formula & symmetry & case & method & remark & E$_{surf}$ [J/m^2] \\
\hline
Bi1 Ga1 Sr1(010) surface & #62 & thickness t = 9.7 Å & rev-vdW-DF2 & doubtful: it includes the strain energy of another functional's geometry & 0.67 \\
CuGaTe2 & P3m1 & (11-20) surface, 4.2 Å film & DFT (LDA) & doubtful: it includes the strain energy of another functional's geometry & 0.37 \\